Simulation summary

At the ωB97M-V//ωB97X-D3(BJ) level, the gas-phase dissociation TiH(iPr)3 → Ti(iPr)3 + H (remark: not checked against measurements) shows a bond dissociation energy at 0 K of 2.78 eV. At the HSE level, the S–Be complex (SO–BeGa) in β-Ga2O3 (space group C2/m, #12) (in its lowest form at each charge) (remark: not checked against measurements) shows a change in formation energy at a hydrostatic volume change of -1.5% (charge +3, Fermi level at the valence band top) of 177 meV, a change in formation energy at a hydrostatic volume change of +1.5% (charge +3, Fermi level at the valence band top) of -187 meV, a change in formation energy at -2% biaxial strain in the (001) plane (charge +3, Fermi level at the valence band top) of -94 meV, a change in formation energy at +2% biaxial strain in the (001) plane (charge +3, Fermi level at the valence band top) of 330 meV, a change in formation energy at -1% strain under uniaxial stress along [100] (charge +3, Fermi level at the valence band top) of -110 meV and a change in formation energy at +1% strain under uniaxial stress along [100] (charge +3, Fermi level at the valence band top) of 111 meV. According to r²SCAN, an O atom (neighbours Ga at 1.94 Å (which has 4 O), Ga at 1.94 Å (4 O), Zn at 2.06 Å (4 O), In at 2.25 Å (5 O); 3.15 Å from the defect) at an O vacancy holding two H (charge 0; as two H on metals; the missing O was bonded to 2 In and 2 Zn; nearest metals In at 2.0 Å, Zn at 2.1 Å, Zn at 2.2 Å, In at 2.9 Å and Ga at 3.1 Å) in a-InGaZnO (In:Ga:Zn = 1:1:4) (remark: not checked against measurements; a learned potential made the glass; with the core hole its sign may differ) has an initial-state O 1s binding-energy shift (relative to its element's mean in the defect-free film) of 0.62 eV and an initial-state O 1s binding-energy shift (relative to the same atom without the defect) of 0.74 eV. According to LAK on r²SCAN geometries, an O atom (bonded to 2 In and 2 Zn; 2.50 Å from the defect) at an O vacancy holding two H (charge +2; as one H on metal and a hydroxyl; the missing O was bonded to 4 In; nearest metals In at 2.2 Å, In at 2.2 Å, In at 2.5 Å, Zn at 3.0 Å and In at 3.1 Å) in a-InGaZnO (In:Ga:Zn = 2:1:3) (remark: such values missed their lab check; a learned potential made the glass; includes a lasting rearrangement of the glass) has a quadrupole coupling C_Q of ¹⁷O of -2.08 MHz. According to r²SCAN on r²SCAN+rVV10 geometries, a C atom (bonded to O and W, and to N of the surface) of intact adsorbed W(CO)6 on bare GaN(10-10) surface (coverage 1.01 per nm²) (remark: at best metastable, as a reacted form is lower; less sure, as electrons probably drifted into a level that the hole pulls down) has a Bader charge of C (with the core hole, counting its charge) of 0.11 e and an adsorbate's gain of Bader electrons with the core hole (which overstates the charge transfer) of 0.93. According to PBEsol ΔSCF on r²SCAN+rVV10 geometries, a surface F atom (bonded to Zr of the adsorbate; 0.1 Å below the adsorbate-free surface's top heavy atom; one of 2 alike) beside reacted ZrCl4 (split into Cl3F2Zr (with F2 from the slab, on O and Zn) and Cl (on Zn)) on wurtzite ZnO(10-10) fluorinated to 11.9 F/nm² (coverage 0.75 per nm²) (remark: its lab check passed, but had no case like this; the surface is metastable, as it has a lower form; other products may be lower) has a core-level F 1s binding energy (from the vacuum level of the adsorbate-free surface, calibrated to one measured line) of 691.07 eV. At the B3LYP-D4/C-PCM level, aqueous Si-N scission with H2F3⁻ as the etching species (Si(CH3)2(NH2)-NHSiH3 cluster for SiCN) (3 further explicit waters, etchant at 1 mol/L, associative path) (remark: this method missed its lab check; probably overstates the barrier, as another protonated group would leave first; ωB97M-V's Si-N barriers are far below those from measured etch rates) shows a Gibbs energy rise at 25 °C (between the two points that set ωB97M-V's barrier) of 49.0 kJ/mol. At the transition-state theory with Eckart tunneling on r²SCAN-D4//ωB97X-D3(BJ) level, the gas-phase protolysis SiCl4 + CH3CH2OH → SiCl3OCH2CH3 + HCl (remark: the same calculation in ωB97M-V missed its lab check on rates; part of the path wasn't followed, so the barrier may be higher) shows a log10 of the rate constant in cm³ molecule⁻¹ s⁻¹ (100 °C, high-pressure limit) of -22.3, a log10 of the rate constant in cm³ molecule⁻¹ s⁻¹ (200 °C, high-pressure limit) of -20.7, a log10 of the rate constant in cm³ molecule⁻¹ s⁻¹ (300 °C, high-pressure limit) of -19.6 and a log10 of the rate constant in cm³ molecule⁻¹ s⁻¹ (400 °C, high-pressure limit) of -18.8. According to r²SCAN, an N atom (bonded to 5 Ta at 2.02 to 2.32 Å; 2.3 Å from the defect's centre; 1.4 Å into the electrode from the electrode's outer plane) at interstitial O (3.2 Å into the electrode from the electrode's outer plane) in a stack of TaN(001)–amorphous HfO2–TaN(001) junction with O added at an areal density of 4.8 nm⁻² (remark: one small model of the interface; the stack has a lower, rebuilt form; includes a wider rearrangement of the stack) has a Bader charge of N (ground state) of -1.66 e. According to HSE06//r²SCAN+rVV10, the reaction HCl(g) → HCl(surface, split or whole) on reconstructed α-cristobalite SiO2(101) bearing NH2, after adsorption of 2.5 HCl/nm² (1.63 nm² cell) (remark: not checked against measurements; the surface is metastable, as it has a lower form) has a mean reaction energy (from zero up to this coverage) of -0.84 eV and a mean reaction energy (from 1.2 per nm² up to this coverage) of -0.96 eV. According to GGA-PBEsol, F on N's site in a stack of monoclinic HfO2(010) between TiN(001) electrodes with 7.5 more O per nm² (in the electrode's outer plane at interface 1, at a site bonded to 5 Ti, 9.4×10¹³ per cm²) (remark: one site in one model; includes a wider rearrangement of the stack; not checked against measurements) has a formation energy at the electrode's Fermi level (against F2 molecules and N2 molecules) of -3.72 eV. At the RPBE on r²SCAN geometries level, Li replacing Si (LiSi) in NiSi2 (space group Fm-3m, #225) (rich limits set by the pure elements or spontaneous vacancies, ignoring other compounds) (remark: not checked against measurements; may not be converged with the cell's size) shows a solution energy (Ni-rich, Li from bulk Li) of -1.25 eV and a solution energy (Si-rich, Li from bulk Li) of -0.78 eV. At the ωB97M-V/SMD//B3LYP-D4 level, aqueous-phase B–O bond scission by H2O, assisted by NH3, in the BF2–OSi(OH)3 cluster model of borosilicate glass (3 further explicit waters, etchant at 1 mol/L, associative path) (remark: this method missed its lab check; no saddle was found, so a constrained structure stands in for it) shows an electronic energy of the first transition state relative to the separated reactants (B-O forms and 2 H transfers) of -59.7 kJ/mol and an electronic energy of the third transition state relative to the separated reactants (B-O breaks) of -64.5 kJ/mol. At the HSE06 on r²SCAN geometries level, an O vacancy holding one H (charge 0; as H on metal; the missing O was bonded to 2 In and 1 Zn; nearest metals Zn at 2.0 Å, In at 2.1 Å, In at 2.6 Å, Zn at 2.8 Å and Zn at 3.0 Å) in amorphous In-Zn oxide (In:Zn = 1:5) (remark: not checked against measurements; a learned potential made the glass; it may ionize in a larger cell; this form is never the stable one in HSE06) shows a standard deviation of the whole ESR pattern from In, Ga and H hyperfine splittings of 281.1 mT, a standard deviation of the whole ESR pattern from In, Ga and H hyperfine splittings (without the nucleus that adds most) of 9.7 mT and a participation ratio of the spin (as a share of a cell of about 150 atoms) of 0.054. According to r²SCAN, the vacancy–W complex (VHf–WHf) in monoclinic HfO2 (space group P2_1/c, #14) (net spin 0 μB at charge -2 and 1 μB at charge -3) has a mass-weighted displacement ΔQ between the charge states (-2/-3) of 1.83 amu^½ Å and a largest displacement of an atom between the charge states (-2/-3) of 0.15 Å. At the ωB97M(2) with measured sublimation enthalpies and rev-vdW-DF2's formation energy of the solid level, the reaction 2 Ni(acac)2(g) + 7 AlH3(N(CH3)3)(g) → Ni2Al3(s) + 4 AlH2(acac)(g) + 7 N(CH3)3(g) + 13/2 H2(g) (acac: acetylacetonate) (remark: the same calculation in ωB97M-V missed its lab check) shows a reaction enthalpy at 298 K of -6.92 eV. At the LAK on r²SCAN geometries level, an O atom (bonded to 1 In and 2 Ga; 2.76 Å from the defect) at an O vacancy holding one H (charge +1; as H on metal; the missing O was bonded to 1 In, 1 Ga and 2 Zn; nearest metals Zn at 1.9 Å, Zn at 1.9 Å, In at 2.2 Å, Ga at 2.5 Å and Ga at 3.6 Å) in a-InGaZnO (In:Ga:Zn = 1:4:1) (remark: such values missed their lab check; a learned potential made the glass) shows a quadrupole coupling C_Q of ¹⁷O of 5.29 MHz. According to r²SCAN on HSE06 geometries, the Y–P complex (YHf–PSi) in hafnon (HfSiO4) (charge -1, spin 1/2, about C1 symmetry, nucleus: Y with 8 O at 2.22 to 2.41 Å, part of the defect, 3.79 Å from the atom with the most spin) (remark: this charge is never the stable one; the isotropic part lacks core polarization) has an isotropic ⁸⁹Y hyperfine coupling a of -0.99 MHz and an axial ⁸⁹Y hyperfine coupling b (A∥ = a + 2b) of -0.10 MHz. At the B3LYP-D4/C-PCM level, the first transition state in the aqueous cleavage of the Si-Br bond of Si(SiH3)3-Br (a cluster model of silicon after a halogen's etch) by water (1 further explicit water, in pure water, associative path; at this point: Si-O forms) shows a Si-Br distance (bond to the leaving group) of 2.429 Å, a magnitude of the imaginary frequency of 68 cm-1, a Si-O distance (forming bond) of 2.440 Å and an angle between the forming bond and the bond to the leaving group of 177 degrees. At the r²SCAN+rVV10 level, perovskite SrHfO3 with 1 Cd for Sr in 8 formula units (stress-free, space group P-4m2) (remark: not checked against measurements) shows an effective coordination number of Cd of 4.1, a largest displacement of Cd from its ideal site of 0.00 Å, a mean bond length of Hf of 2.077 Å, a shortest bond of Hf of 2.052 Å, an effective coordination number of Hf of 6 and a largest displacement of Hf from its ideal site of 0.02 Å. At the RPBE//r²SCAN+rVV10 level, the reaction F(g) → F(surface) on F adsorbed on clean Cu(100), coverage 1.0 nm⁻² (1.01 nm² cell) (remark: r2SCAN+rVV10 missed its lab check) shows a mean reaction energy (from zero up to this coverage) of -3.65 eV. According to r²SCAN, Sr/Ti co-doped rocksalt GaN with 4.17% Sr and 4.17% Ti on the cation sites (stress-free, one quasi-random Ga44Sr2Ti2N48 cell) (remark: the same calculation in HSE06 missed its lab check) has a calculated band gap (counting any defect levels) of 1.06 eV. At the LAK on r²SCAN geometries level, a Zn atom (bonded to 4 O; 2.73 Å from the defect) at an O vacancy holding two H (charge +2; as one H on metal and a hydroxyl; the missing O was bonded to 1 In and 3 Zn; nearest metals Zn at 1.7 Å, In at 1.9 Å, Zn at 2.2 Å, Zn at 2.7 Å and In at 3.3 Å) in amorphous indium-zinc oxide (1:2 In:Zn) (remark: such values missed their lab check; a learned potential made the glass; the sign means little, as η is near 1) shows a quadrupole coupling C_Q of ⁶⁷Zn of 11.5 MHz. At the ωB97X-D3(BJ) level, gaseous Co(MeCp)(chd)⁻ (doublet, anion of: (1,3-cyclohexadiene)(methylcyclopentadienyl)cobalt) shows a Hirshfeld charge on the Co atom of 0.07 e, a Hirshfeld charge on the methylcyclopentadienyl ligand of -0.46 e, a Hirshfeld charge on the 1,3-cyclohexadiene ligand of -0.60 e, a Hirshfeld spin population on the Co atom of 1.12, a Hirshfeld spin population on the methylcyclopentadienyl ligand of 0.08 and a Hirshfeld spin population on the 1,3-cyclohexadiene ligand of -0.20. At the r²SCAN ΔSCF on r²SCAN+rVV10 geometries level, a surface C atom (bonded to H and 3 Si; level with the adsorbate-free surface's top heavy atom) beside reacted HBr (split into Br (on Si) and H (on C)) on bare 4H-SiC(11-20) (coverage 0.93 per nm²) (remark: its lab check passed, but had no case like this; other products may be lower) shows a core-level C 1s binding energy (from the vacuum level of the adsorbate-free surface, calibrated to one measured line) of 288.77 eV, a core-level C 1s binding-energy shift (relative to the substrate's own line) of 0.96 eV, an initial-state part of the C 1s shift (relative to the substrate's own line) of 0.72 eV and a final-state (screening) part of the C 1s shift (relative to the substrate's own line) of 0.24 eV. At the r²SCAN+rVV10 level, the reaction O-H* + ZnEt2 → O-ZnEt* + C2H6 (first ligand exchange) on mixed OH- and H-terminated Ge(100)-(2×1), one of each on every dimer, OH all on one side of the dimer row (1.28 nm² cell) (remark: this method missed its lab check on barriers) shows an activation barrier (from the adsorbed state) of 0.71 eV, a transition-state energy (relative to the separated reactants) of -0.12 eV, a reverse barrier (from the adsorbed products) of 1.54 eV and an overall barrier (largest rise from any state to a later one, desorption included) of 0.71 eV. At the r²SCAN+rVV10 level, the Si DB (back-bond neighbors: 1 Ge, 1 O, 1 Si) near the SiO2/strained Si0.5Ge0.5(001) interface (in-plane lattice constant of Si) (0.7 Å into the Si0.5Ge0.5 from interface 2, total charge 0, reaction: Si• + H2 → Si-H + H) (remark: one path at one site in one model; the same calculation in HSE06 missed its lab check) shows a reaction energy from separated reactants to separated products of 1.29 eV. At the r²SCAN+rVV10//rev-vdW-DF2 level, CH3CH2OH* → CH3CH2O* + H* on Mo(110) precovered with 10.7 O/nm² (1.12 nm² cell) (remark: the same calculation in rev-vdW-DF2 missed its lab check on clean surfaces' barriers; the layer has a lower arrangement that the search missed) shows an activation barrier from the adsorbed reactant of 0.76 eV and an energy of the transition state less that on the clean surface, both relative to the gas of 0.25 eV. According to r²SCAN, a Ga atom (bonded to 4 O at 1.82 to 1.88 Å) in amorphous In-Ga-Zn oxide (In:Ga:Zn = 1:3:6) (defect-free, quenched sample 5) (remark: such values missed their lab check; a learned potential made the glass) has a quadrupole coupling C_Q of ⁷¹Ga of -12.2 MHz and a field-gradient asymmetry η of 0.65. According to HSE, a Hf atom (bonded to 5 O at 1.97 to 2.22 Å; 2.3 Å from the defect's centre; 1.4 Å into the amorphous HfO2 from the SiO2/HfO2 interface nearest the channel's upper face) at an O vacancy (charge 0; 0.6 Å into the amorphous SiO2 from the SiO2/HfO2 interface nearest the channel's upper face) in a stack of HfO2/SiO2/Si(110) (remark: one small model of the interface) has an intrinsic-atomic-orbital (IAO) charge of Hf (ground state) of 1.43 e. According to PBEsol on HSE06 geometries, Ni on C's site in C (space group Fd-3m) (charge 0, spin 1, about C3v symmetry, nucleus: Ni with 4 C at 1.76 to 1.77 Å, part of the defect and with the most spin) has a net spin on the atom (in its Voronoi cell) of 0.723 electrons. At the HSE06 ΔSCF on r²SCAN geometries level, Hf on Zr's site next to a vacancy of O in monoclinic ZrO2 (space group P21/c) (charge +2, on the O site with 3 Zr at 2.05 to 2.16 Å, atom: Zr with 6 O at 2.04 to 2.22 Å, 2.3 Å from the defect) (remark: such values missed their lab check, which had only other elements) shows a core-level Zr 3d binding-energy shift (relative to the perfect crystal) of 0.51 eV.